First-principles data

compound, symmetry, system, theory, remark, isotropic ⁸⁹Y hyperfine coupling a [MHz], axial ⁸⁹Y hyperfine coupling b (A∥ = a + 2b) [MHz]
m-HfO2, -, "Y–Sn defect pair (Y_{Hf}–Sn_{Hf}), charge +1, spin 1, about C1 symmetry, nucleus: Y with 7 O at 2.20 to 2.38 Å, part of the defect, 2.25 Å from the atom with the most spin", PBEsol on HSE06 geometries, the isotropic part lacks core polarization, -2.36, -1.55
cubic Y2O3, Ia-3, "vacancy of Y next to interstitial H, charge -1, spin 1/2, on the Y site with 6 O at a mean 2.28 Å, about C1 symmetry, nucleus: Y with 6 O at 2.21 to 2.35 Å, 2.34 Å from the atom with the most spin", r2SCAN on HSE06 geometries, this charge is never the stable one; the isotropic part lacks core polarization, 6.80, 0.18
HfSiO4, I41/amd, "Y on Hf's site next to a vacancy of O, charge 0, spin 1/2, about Cs symmetry, nucleus: Y with 7 O at 2.17 to 2.36 Å, part of the defect, 3.66 Å from the atom with the most spin", r2SCAN on HSE06 geometries, this charge is never the stable one; the isotropic part lacks core polarization, -11.2, -2.83